Calculated properties

Mn2PI (space group Cm, no. 8) was studied in HSE06, where its magnetic moment equals 0.00 Bohr magnetons per atom.